Computed values

When zirconium solute at the Σ11[1-10](113) symmetrical tilt grain boundary in face-centered cubic copper (one solute atom per 0.85 nm²) is calculated with PBEsol (remark: only its sign in r2SCAN was checked against measurements), the ΔW_sep per solute atom (Rice-Wang), as-cleaved solute site, negative for embrittlement is 0.29 eV.
We ran r2SCAN on N at the Σ11 (332)[1-10] STGB in bcc Mo (one solute atom per 0.93 nm²) (remark: only its sign was checked against measurements) and found that its ΔW_sep per solute atom (Rice-Wang), as-cleaved solute site, negative for embrittlement is 0.12 eV and its ΔW_sep (solute at its as-cleaved surface site) is 0.02 J/m^2.
We ran PBEsol on Mn at the Cu(111)/TaN(0001) coincidence interface with Ta-terminated WC-type TaN (one solute atom per 0.66 nm², matched at 4:3 surface cells, rotated by 30°, TaN strained by -0.6% and -0.6%) (remark: the same calculation in r2SCAN missed its lab check; an idealized interface, with no sites tried inside the TaN; the conductor would break within itself first) and found that its Rice-Wang embrittlement energy per solute atom, signed negative for embrittlers and positive for cohesion enhancers, solute ending up on the TaN fracture surface is 0.40 eV.
When O at the Σ9 (114)[1-10] symmetric tilt grain boundary in fcc Ir (one solute atom per 1.25 nm²) is calculated with PBEsol (remark: only its sign in r2SCAN was checked against measurements; the parted cell's thin grains changed as it relaxed), the ΔW_sep per solute atom (Rice-Wang), as-cleaved solute site, negative for embrittlement is -1.44 eV.
When substitutional Ti on Al sites at the (101)[010] symmetric tilt grain boundary of θ-phase CuAl2 (one solute atom per 0.92 nm²) is calculated with r2SCAN (remark: not checked against measurements; a lower structure of the clean boundary exists), the Δ(2γ_int) per solute atom in the Rice-Wang model, solute at its most stable site on either fracture surface (negative = embrittling) is 0.25 eV, the Δ(2γ_int), solute at its most stable site on either fracture surface is 0.04 J/m^2 and the solute segregation energy to the free surface of CuAl2, substitutional bulk reference, most favourable site on either fracture surface (negative favours segregation) is 0.13 eV.
We ran r2SCAN on Si solute at the (10-11)[1-210] symmetrical tilt grain boundary in hcp Ru (one solute atom per 0.66 nm²) (remark: only its sign was checked against measurements) and found that its Δ(2γ_int) per solute atom in the Rice-Wang model, solute at its most stable site on either fracture surface (negative = embrittling) is -0.60 eV and its Δ(2γ_int), solute at its most stable site on either fracture surface is -0.15 J/m^2.
We ran PBEsol on Ta at the Mo(110)/TiN(111) coincidence interface with N-terminated TiN (one solute atom per 0.98 nm², matched at 14:13 surface cells, rotated by 0.8°, TiN strained by 0.2% and -2.7%) (remark: the same calculation in r2SCAN missed its lab check; an idealized interface, with no sites tried inside the TiN; the fracture surfaces are metastable) and found that its solute-induced change in the work of separation per solute atom in the Rice-Wang model, solute on the Mo side after fracture (negative = embrittling) is 0.47 eV.
When Ti→Ir substitution (Ti in place of Ir) at the Σ3 (111)[1-10] symmetric tilt GB in CsCl-structure IrAl (one solute atom per 0.62 nm²) is calculated with PBEsol (remark: not checked against measurements; the fracture surfaces are metastable), the Δ(2γ_int) per solute atom in the Rice-Wang model, solute at its most stable site on either fracture surface (negative = embrittling) is -1.33 eV.